Calculated properties

According to r²SCAN, BeTe (001) contacted by Ti2AlN has an interfacial energy per unit area (γ_int) of -0.189 J/m².
According to r2SCAN+rVV10 with HSE06 band edges, P4132 Nb3Al2C(110) on Fm-3m HgF2(110) (remark: this method failed a lab check: a barrier's change between two metals on one substrate) has a Schottky barrier Φn of -0.291 eV and a Schottky barrier Φp of 2.78 eV.